| Compound | Symmetry | System | Theory | Remark | Result |
|---|---|---|---|---|---|
| Ru4Rh3 | P63/m | - | DFT-PBEsol | - | formation energy 0.00 eV/atom |
| Y2Cu2Ga | C2/c | (010) surface, 8.1 Å film | DFT-PBEsol | - | surface energy 1.42 J/m2 |
| Mg3S2Te | Cm | - | DFT (LDA) | - | mean electron effective mass 0.22 m_e |
| TiIrO4 | Pmn21 | (010) surface, 9.1 Å film | OFR2 | - | work function 5.92 eV |
| (0001) Sr3MnN3 surface | P63/m | 10.4 Å thick film | DFT-r2SCAN | - | density of states within about 0.2 eV of the Fermi level 0.331 states/eV per atom; spin polarisation near the Fermi level 49.85 %; largest spin moment on one atom 1.727 μB |
| ordered Si0.5Ge0.5 | R3 | Sb-on-Ge substitution (next to 2 Ge and 2 Si), 1 in every 16 substituted | optB88-vdW | doubtful: it includes the strain energy of another functional's geometry | substitution energy 0.62 eV |
| Cu2HgGeS2Te2 | Fmm2 | (110) surface, 14.5 Å film | DFT-HSE06 | doubtful: the cells may differ in a second way, such as a distortion that only some of them made, so their differences needn't come from the stated change | calculated smallest direct gap 0.731 eV |
| L12 NbRu3 | - | - | DFT-HSE06 | - | density of states within about 0.4 eV of the Fermi level 0.862 states/eV per atom |
| AgTaO3 | R-3c | neutral vacant Ta site, 40 atoms per supercell | revTPSS | - | net spin moment of the cell 1 μB; largest spin moment on one atom 0.339 μB |
| alpha-Na2Cr2O7 | P-1 | - | DFT-HSE06 | - | calculated widest gap near the Fermi level 4.206 eV; calculated gap between filled and empty levels 4.206 eV |
| Ba3SrMg4 | P4/mmm | neutral Ba-on-Mg antisite (14-fold site), 32-atom cell, from the pure elements | SCAN+rVV10 | doubtful: it includes the strain energy of another functional's geometry | formation energy 0.51 eV |
| InGa4PAs4 | R3m | (11-20) surface, 8.1 Å film | vdW-DF3-opt1 | - | ionization energy 5.17 eV |
| Ag5Al7 | Pm | neutral C at an interstitial site, 24 atoms per supercell | r2SCAN+D3(BJ) | - | density of states within about 0.4 eV of the Fermi level 0.271 states/eV per atom |
| NiV2O6 | C2/c | - | DFT-r2SCAN | - | largest spin moment on one atom 1.654 μB |
| MgCN2 | P63/mmc | Au substituting for Mg, 1 in 18 | DFT-PBEsol | - | net spin moment of the cell 1 μB; largest spin moment on one atom 0.383 μB |
| SrAs2S4 | P1 | neutral Cu interstitial, 35-atom cell, from the pure elements | DFT-r2SCAN | - | formation energy 0.42 eV |
| (010) GaAlBAs3 surface | Cm | 5.6 Å thick film | DFT-PBEsol | - | surface energy 0.83 J/m2 |
| Y2ScZn | P4mm | Zr-on-Y substitution (next to 1 Sc, 8 Y and 4 Zn), 1 in every 16 substituted | DFT-r2SCAN | - | density of states within about 0.4 eV of the Fermi level 1.170 states/eV per atom |
| Ni2In3 | P-3m1 | Au substituting for Ni, 1 in 12 | DFT-r2SCAN | - | lattice constant a 4.402 Å; lattice constant c 5.349 Å; mean distance from the doped site to its 11 nearest neighbours 2.855 Å; change in volume per atom 2.035 % |
| Ti5GeSb2 | C2/c | In-on-Ge substitution, 1 in every 4 substituted | DFT-HSE06 | - | density of states within about 0.4 eV of the Fermi level 0.562 states/eV per atom |
| SrPtIn | - | (001)-cut slab, thickness ≈ 14 Å, indices referred to the ordered cell, Au substituted for the outermost Pt | DFT-r2SCAN | - | density of states within about 0.2 eV of the Fermi level 0.540 states/eV per atom |
| HgZn3Se4 | P3m1 | - | DFT-PBEsol | - | bulk modulus 60 GPa |
| pyrite-type PdN2 | Pa-3 | neutral Pd vacancy, 48-atom cell | DFT-r2SCAN | - | calculated widest gap near the Fermi level 0.224 eV; calculated gap between filled and empty levels 0.224 eV |
| Ba2AuP | R3m | (11-20) surface, 11.4 Å film | HISS+SOC | - | calculated smallest direct gap 1.277 eV |
| BaPtGe | P213 | K-on-Ba substitution, K doping level: 25% | DFT-r2SCAN | - | density of states within about 0.4 eV of the Fermi level 0.399 states/eV per atom |
| (010) La2PtGa surface | P21/m | 10.8 Å thick film | DFT-HSE06 | - | work function 3.08 eV |
| MgYCo3Cu | R3m | - | DFT (LDA) | - | net magnetic moment 0.50 μB/atom |
| (100) Ba2Au surface | I4/mcm | 7.8 Å thick film | r2SCAN+rVV10 | - | work function 2.41 eV |
| PtAu2 | I4/mmm | neutral Pt self-interstitial, 27-atom host supercell, Au-rich regime | DFT-r2SCAN | doubtful | formation energy 5.82 eV |
| SrAuO2 | C2/m | P-on-O substitution (4-fold site), 1 in every 12 substituted | DD-RSH-CAM | - | calculated widest gap near the Fermi level 1.842 eV; calculated gap between filled and empty levels 1.842 eV; net spin moment of the cell 1 μB; largest spin moment on one atom 0.398 μB |
| Y5Si3 | P63/mcm | Ba-on-Y substitution (15-fold site), 1 in every 20 substituted | DFT-r2SCAN | - | lattice constant a 8.490 Å; lattice constant c 6.472 Å; mean distance from the doped site to its 15 nearest neighbours 3.618 Å; change in volume per atom 2.114 % |
| Co2AuSi4 | R-3m | Ga-on-Si substitution (10-fold site), 1 in every 16 substituted | DFT-r2SCAN | - | lattice constant a 3.669 Å; lattice constant c 24.95 Å; mean distance from the doped site to its 10 nearest neighbours 2.558 Å; change in volume per atom 0.576 % |